Calculated properties

Compound & Case & Method & Remark & Mean effective co-ordination number of zirconium & ⟨d$_{bond}$⟩ of Zr [Å] & Mean QTAIM charge of Zr [e] & Change in bond vectors far from the dopant atoms (mean) [Å] \\
\hline
self-standing CeO$_2$(111) film of 6 cationic layers derived from the bulk Fm-3m fluorite structure & 1×2 cell, bare, doped with 1 Zr for Ce per 102 Å² cell, dopants in the middle layers & r2SCAN+rVV10 & not checked against measurements & 8.0 & 2.255 & 2.71 & 0.01 \\